Simulation summary

| Crystal | Space group | Case | Functional | Remark | Solute-vacancy binding energy (positive if they attract) [eV] |
|---|---|---|---|---|---|
| NiSi | Pnma | Pd diffusion by exchange with a vacancy, Si-site species + V_Si pair, cell setting with b < a < c | r²SCAN | not checked against measurements; may not be converged with the cell's size; the host rearranges differently round the pair and the lone vacancy | -0.03 |
| ZrB2 | P6/mmm | Mo diffusion by exchange with a vacancy, substituting for Zr, as a complex with a vacant Zr site | optB86b-vdW on r2SCAN geometries | not checked against measurements; may not be converged with the cell's size | 0.61 |
| MoP | P-6m2 | Cu migration by the vacancy mechanism, on P's site, paired with a vacancy of P | optB86b-vdW on r2SCAN geometries | not checked against measurements | -0.02 |
| TiN | Fm-3m | Li diffusion by exchange with a vacancy, substituting for Ti, as a complex with a vacant Ti site | PBEsol on r2SCAN geometries | not checked against measurements | -0.06 |
| ZrN | Fm-3m | Li diffusion by exchange with a vacancy, substituting for Zr, as a complex with a vacant Zr site | r²SCAN | not checked against measurements | -0.03 |
| TaN | P-6m2 | Cu diffusion by exchange with a vacancy, substituting for Ta, as a complex with a vacant Ta site | RPBE on r2SCAN geometries | not checked against measurements | 0.64 |
| TaSi2 | P6222 | Ni migration by the vacancy mechanism, on Ta's site, paired with a vacancy of Ta | PBEsol on r2SCAN geometries | not checked against measurements | 0.06 |
| NbN | P-6m2 | Al diffusion by exchange with a vacancy, substituting for N, as a complex with a vacant N site | PBEsol on r2SCAN geometries | not checked against measurements | 0.49 |
| Ta2C | P-3m1 | Si diffusion by exchange with a vacancy, substituting for Ta, as a complex with a vacant Ta site | RPBE on r2SCAN geometries | not checked against measurements | 1.01 |
| MoC | P-6m2 | Al diffusion by exchange with a vacancy, substituting for C, as a complex with a vacant C site | optB86b-vdW on r2SCAN geometries | not checked against measurements | 0.31 |
| TiSi2 | Fddd | Co migration by the vacancy mechanism, on Ti's site, paired with a vacancy of Ti, axes a < b < c | RPBE on r2SCAN geometries | not checked against measurements; a structure wasn't relaxed in its final electronic state | 0.42 |
| HfN | Fm-3m | Li migration by the vacancy mechanism, on Hf's site, paired with a vacancy of Hf | PBEsol on r2SCAN geometries | not checked against measurements | 0.00 |
| TaC | Fm-3m | Ge diffusion by exchange with a vacancy, substituting for C, as a complex with a vacant C site | RPBE on r2SCAN geometries | not checked against measurements | 0.05 |
| CoSi2 | Fm-3m | Ag diffusion by exchange with a vacancy, substituting for Co, as a complex with a vacant Co site | RPBE on r2SCAN geometries | not checked against measurements | 0.04 |
| Ti5Si3 | P63/mcm | Zn migration by the vacancy mechanism, on Ti's site, paired with a vacancy of Ti | optB86b-vdW on r2SCAN geometries | not checked against measurements | 0.31 |
| NbC | Fm-3m | Co diffusion by exchange with a vacancy, substituting for C, as a complex with a vacant C site | optB86b-vdW on r2SCAN geometries | not checked against measurements | 0.01 |